First-principles data

formula & system & method & remark & apparent activation energy relative to the separated reactants [eV] & activation barrier relative to the adsorbed state [eV] \\
\hline
amorphous SiO$_{2}$ with 4.1×10¹⁴ OH/cm² & reaction [C5H9O2]* + Mo(CO)6 → [C5H9O2]Mo(CO)5* + CO at a full inhibitor layer of pivalic acid (bound by tBuCOOH + OH* → C5H9O2* + H2O; 2.8 per nm²), less one molecule per cell,, cell footprint 1.45 nm² & optB88-vdW//r2SCAN+rVV10 & not checked against measurements; an unconfirmed saddle; one patch of a glass that a learned potential made; the slab has a lower form & 0.43 & 1.35 \\